At the PET-MAD-S 1.6 (machine-learned potential) level, tetragonal Cd4 Se1 Te4 Zn1 (space group I-4m2, no. 119) (-2.25% biaxial strain in the (001) plane) shows an energy relative to the unstrained cell of 4.788 meV/atom and a mean in-plane stress, positive in tension of -1.072 GPa.